the gas-phase reaction AsMe3 → AsMe2 + Me | r2SCAN-D4//PBE0-D3(BJ) | bond dissociation energy at 298 K (as an enthalpy) 250.1 kJ/mol
gas-phase reaction In(NMe2)(OH)2 → In(OH)2 + NMe2 | CCSD(T)//PBE0-D3(BJ) (remark: not checked against measurements) | bond dissociation energy at 298 K (as an enthalpy) 231.4 kJ/mol
gas-phase reaction Sn(OH)4 → Sn(OH)3 + OH | PBE0-D3(BJ) (remark: not checked against measurements) | bond dissociation energy at 298 K (as an enthalpy) 354.4 kJ/mol | ΔS(298 K, 1 bar) for the reaction 165 J/(mol K)
the gas-phase reaction PbEt2 → PbEt + Et | CCSD(T)//PBE0-D3(BJ) | bond dissociation energy at 298 K (as an enthalpy) 165.2 kJ/mol
the gas-phase reaction Si(NMe2)(OiPr)3 → Si(NMe2)(OiPr)2 + OiPr | PBE0-D3(BJ) (remark: not checked against measurements) | bond dissociation energy at 298 K (as an enthalpy) 492.8 kJ/mol | ΔS(298 K, 1 bar) for the reaction 209 J/(mol K)
gas-phase reaction Si(iBu)F3 → SiF3 + iBu | ωB97M-V//PBE0-D3(BJ) | bond dissociation energy at 298 K (as an enthalpy) 419.3 kJ/mol | G(products) − G(reactants) at 298 K and 1 bar 364 kJ/mol | G(products) − G(reactants) at 500 K and 1 bar 324 kJ/mol | G(products) − G(reactants) at 700 K and 1 bar 284 kJ/mol
gas-phase reaction BCpMe2 → BCpMe + Me | PBE0-D3(BJ) (remark: not checked against measurements) | bond dissociation energy at 298 K (as an enthalpy) 377.7 kJ/mol | ΔS(298 K, 1 bar) for the reaction 153 J/(mol K)
gas-phase reaction AlCl2(OH) → AlCl(OH) + Cl | CCSD(T)//PBE0-D3(BJ) (remark: not checked against measurements) | bond dissociation energy at 298 K (as an enthalpy) 486.1 kJ/mol
the gas-phase reaction AsCl2(NCO) → AsCl2 + NCO | PBE0-D3(BJ) (remark: not checked against measurements) | bond dissociation energy at 298 K (as an enthalpy) 312.8 kJ/mol | ΔS(298 K, 1 bar) for the reaction 160 J/(mol K)
the gas-phase reaction AlMe2(OSiH3) → AlMe2 + OSiH3 | PBE0-D3(BJ) (remark: not checked against measurements) | bond dissociation energy at 298 K (as an enthalpy) 544.9 kJ/mol | ΔS(298 K, 1 bar) for the reaction 135 J/(mol K)
gas-phase reaction AgCl(CO) → AgCl + CO | r2SCAN-D4//PBE0-D3(BJ) (remark: not checked against measurements) | bond dissociation energy at 298 K (as an enthalpy) 136.5 kJ/mol
gas-phase reaction Si(SiH3)(OMe)3 → Si(OMe)3 + SiH3 | r2SCAN-D4//PBE0-D3(BJ) | bond dissociation energy at 298 K (as an enthalpy) 307.1 kJ/mol